GaNi₄La in #187; DFT-r2SCAN; B_0 138 GPa